Computed values

HfZrSi2O8 in I-4m2, tetragonal, Bi_Si center (site 2 of 2), substitution level 1/6 / PBEsol (remark: doubtful) / ΔE_sub: 8.95 eV
In2AlAsSb2 in Cm, Hg substituting for Al, 1 in 5 / PET-OMat-S (machine-learned potential) / ΔE_sub: 0.87 eV
Sr2H2ClBr in P4mm, tetragonal, S_Cl center, substitution level 1/4 / RPBE (remark: doubtful: it includes the strain energy of another functional's geometry) / ΔE_sub: 2.73 eV
Ge2Si5 in Imm2, orthorhombic, As_Ge center (site 4 of 4), substitution level 1/8 / MACE-MPA-0 (machine-learned potential) / ΔE_sub: 0.14 eV
α-MoB2 in P6/mmm, C substituting for B, 1 in 16 / optB88-vdW (remark: doubtful: it includes the strain energy of another functional's geometry) / ΔE_sub: 1.89 eV
ZrWAlC in P-6m2, hexagonal, Ta_Zr center, substitution level 1/8 / r²SCAN / ΔE_sub: 0.26 eV
PdCoSi4 in P4/mmm, tetragonal, Cu_Pd center, substitution level 1/4 / PET-OMat-S (machine-learned potential) / ΔE_sub: 1.20 eV
Ba3SrNb2O9 in P-3m1, trigonal, La_Ba center (12-fold site), substitution level 1/6 / PET-OMat-S (machine-learned potential) / ΔE_sub: -0.14 eV
MoCoGe in P31m, trigonal, Si_Ge center (next to 3 Co and 6 Mo), substitution level 1/9 / MACE-MPA-0 (machine-learned potential) / ΔE_sub: -0.90 eV
PtPdSe3S in P21, monoclinic, Cl_S center, substitution level 1/4 / PBEsol (remark: doubtful: it includes the strain energy of another functional's geometry) / ΔE_sub: 0.42 eV
WMoSeTe3 in P3m1, trigonal, Bi_W center, substitution level 1/4 / rev-vdW-DF2 / ΔE_sub: 3.05 eV
Hf2CN in P2/m, monoclinic, H_N center (site 1 of 2), substitution level 1/6 / LDA (remark: doubtful: it includes the strain energy of another functional's geometry) / ΔE_sub: 3.49 eV
clinopyroxene calcium magnesium metasilicate, Zn_Mg center, substitution level 1/4 / PBEsol / ΔE_sub: 3.21 eV
Pd6Au3In2Bi in Fmmm, orthorhombic, Cd_Au center (next to 4 Bi and 8 Pd), substitution level 1/6 / PBEsol / ΔE_sub: -0.15 eV
TiMoS2Se2 in P-6m2, Sb substituting for Ti, 1 in 4 / LDA (remark: doubtful: it includes the strain energy of another functional's geometry) / ΔE_sub: 4.77 eV
HfSnS3Se in P3m1, trigonal, As_Se center, substitution level 1/4 / rVV10 / ΔE_sub: 2.09 eV